First-principles data

compound	symmetry	case	method	isomer shift (IS) at the Sn site relative to CaSnO₃ or SnO₂ [mm/s]	quadrupole splitting ΔE_Q of Sn [mm/s]	electric field gradient V_zz at Sn [×10²¹ V/m²]	η_Q(Sn)
LaCu2SnN	Cmcm	119Sn Mössbauer spectrum	r²SCAN	1.92	1.76	-21.2	0.06
Sn₂SrGeBr₈	P2/m	tin-119 Mössbauer spectra	r2SCAN+rVV10	4.22	0.12	-1.43	0.36
SnZn₃	P1̄	tin-119 Mössbauer spectra	r²SCAN	2.34	-0.40	4.86	0.14
Sn₂Ni₂Pr	I4/mmm	tin-119 Mössbauer spectra	r²SCAN	1.71	-1.11	13.3	0.00
SnPt₂Mg₃Ca₂	Cm	tin-119 Mössbauer spectra	r²SCAN	1.81	0.23	-2.72	0.48
SnGaSr₂	P2₁/m	tin-119 Mössbauer spectra	r²SCAN	1.90	-0.49	5.75	0.35
SnAl₂OCl₆	P2₁/c	tin-119 Mössbauer spectra	r2SCAN+rVV10	4.05	1.03	-12.0	0.46
BaSnS₂O₈	P3̄	tin-119 Mössbauer spectra	r²SCAN	4.65	0.39	-4.66	0.00
Sn₂AuMgSr	I4̄m2	tin-119 Mössbauer spectra	r²SCAN	1.91	1.21	-14.3	0.34
SnRhAuSe₃	Cmcm	tin-119 Mössbauer spectra	r²SCAN	2.42	1.12	-12.8	0.59
InSn2Br5	I4/mcm	119Sn Mössbauer spectrum	r2SCAN+rVV10	3.97	-0.99	11.1	0.71
Mn₃Fe₂SnP₆O₂₄	P1	tin-119 Mössbauer spectra	r²SCAN	-0.20	0.38	-4.18	0.74